Simulation summary

formula & symmetry & system & method & work function [eV] \\
\hline
Sr$_2$Bi$_2$Ti$_2$OF$_2$(101) surface & #139 & terminated by F over Sr and Sr & DFT-r2SCAN & 1.65 \\
Ta$_4$CN$_3$(111) surface & #221 & terminated by CN$_3$ over 4 Ta & DFT-r2SCAN & 5.75 \\
Fe2AlGe & P4/mmm & (100) surface, ending in FeGe over FeAl & DFT-r2SCAN & 4.45 \\
Y2C3 & I-43d & (100) surface, ending in half a plane of C over Y2C & DFT-r2SCAN & 2.86 \\
La$_2$Sc$_2$O$_5$(011) surface & #74 & terminated by a half-occupied layer of Sc over O & DFT-r2SCAN & 2.89 \\
L12 LiAl$_3$(110) surface & - & terminated by a half-occupied layer of Al over LiAl & DFT-r2SCAN & 3.96 \\
MnFeAl4 & P4/mmm & (101) surface, ending in 2 Al over MnFe & DFT-r2SCAN & 4.33 \\
LaPtGa$_2$Al(001) surface & #44 & terminated by a half-occupied layer of La over Ga & DFT-r2SCAN & 2.50 \\